First-principles data

- gaseous GeOBr⁻, singlet, anion of: bromooxogermanium: ωB97X-D3(BJ) ω_harm (mode 1 of 3, numbered by increasing wavenumber) 141 1/cm, ω_harm (mode 2 of 3, numbered by increasing wavenumber) 213 1/cm, ω_harm (mode 3 of 3, numbered by increasing wavenumber) 948 1/cm
- Sc4C3 [I-43d]: RPBE//rev-vdW-DF2 (remark: not checked against measurements) E_form -0.5 eV per atom
- Ru(0001) with 1.0 F/nm² on the terrace, etch step *RuF3 + *F → RuF4(g) (the Ru is an adatom, and takes F from the terrace), periodic surface cell, 1.01 nm² in area: transition-state theory on rev-vdW-DF2//r²SCAN+rVV10 (remark: not checked against measurements; a higher saddle may lie on the way; a structure isn't fully relaxed; the products lie above the transition state) log10 of the first-order rate constant k (s⁻¹) for crossing the barrier at 25 °C 1.7, log10 of the first-order rate constant k (s⁻¹) for crossing the barrier at 250 °C 6.4, log10 of the first-order rate constant k (s⁻¹) for crossing the barrier at 600 °C 8.8
- short-circuited SrVO3(001)/wurtzite AlN(0001)/SrVO3(001) capacitor with VO2-terminated electrodes, 8 cation planes thick, cubic perovskite SrVO3 strained to fit the film, abrupt single-domain model, at the interface that the polarization points away from: r²SCAN+rVV10 (remark: not checked against measurements; an electrode reconstructed) interfacial N–V contact density (N in the film, V in the electrode) 12.0 per nm², shortest contact distance between film N and electrode V atoms 1.86 Å, mean contact distance between the film's nitrogen and the electrode's vanadium atoms 2.23 Å, interfacial Al–V contact density (Al in the film, V in the electrode) 13.3 per nm², shortest contact distance between film Al and electrode V atoms 2.71 Å, mean contact distance between the film's aluminum and the electrode's vanadium atoms 2.89 Å
- HI adsorbed on Mo(111): detailed balance with unit sticking on r²SCAN+rVV10//rev-vdW-DF2 (remark: the same calculation in rev-vdW-DF2 missed its lab check on binding energies) log10 k_des(200 °C) in s⁻¹ 5.5, log10 k_des(300 °C) in s⁻¹ 7.1, log10 k_des(400 °C) in s⁻¹ 8.2
- single sodium adatom on a suspended pristine graphene membrane: RPBE on r²SCAN+rVV10 geometries (remark: the same calculation in r2SCAN+rVV10 missed its lab check; may not be converged) −ΔE_ads at the most stable site, relative to the free atom 0.44 eV, ΔETS for atom permeation, referenced to the gas-phase atom 11.83 eV
- InGaZnO4 [P2/m], N on O's site next to N on O's site, with its cations ordered, in its lowest form at each charge: DD-r²SCAN (remark: the supercell may bias an open shell's anisotropy; not checked against measurements) change in formation energy per unit tensile biaxial strain in the (001) plane for charge state -1 with the Fermi level at the valence band maximum -70 meV/%, first derivative of the defect formation energy with respect to tensile strain, [100] uniaxial stress, q = -1, Fermi level pinned at the top of the valence band -9 meV/%
- CaSi [#63], missing Ca atom (v_Ca): LAK + defect scattering theory (remark: not checked against measurements) average residual resistivity per at.% over crystal directions, dilute limit 42.5 μΩ cm per at.%
- polar orthorhombic (Pca21) HfO2, single-domain (001) epitaxial film at -1% in-plane biaxial strain, 1 ∥ long axis, 3 ∥ polarization defined relative to the fluorite phase: r2SCAN meta-GGA (remark: not checked against measurements) elastic constant C44 100 GPa, elastic constant C55 102 GPa, elastic constant C66 148 GPa
- the gas-phase dissociative electron attachment e⁻ + GeFBr2 → GeFBr⁻ + Br: ωB97M-V//ωB97X-D3(BJ) (remark: not checked against measurements) thermochemical onset at 0 K -0.02 eV
- gas-phase dissociative ionization e⁻ + RhMe(CO) → RhMe⁺ + CO + 2 e⁻: B2GP-PLYP-D3(BJ)//ωB97X-D3(BJ) (remark: not checked against measurements; spin-contaminated) thermochemical onset at 0 K 10.37 eV
- beta-Ga2O3 [#12], oxygen divacancy (v_O–v_O), first O site 3-coordinate by Ga, mean 1.91 Å, second O site 3-coordinate by Ga, mean 1.87 Å, spin-only moments 1 μB (charge +1) and 0 μB (charge 0), charge 0 in a higher-lying local minimum: HSE06 hybrid DFT (remark: one charge is never the lowest (negative U); such barriers missed their lab check, and real ones can be far lower) classical electron trapping barrier from configuration-coordinate potential energy curves, defect charge +1 before capture 0.01 eV, activation barrier for capture of an electron at charge +1, Marcus model 0.01 eV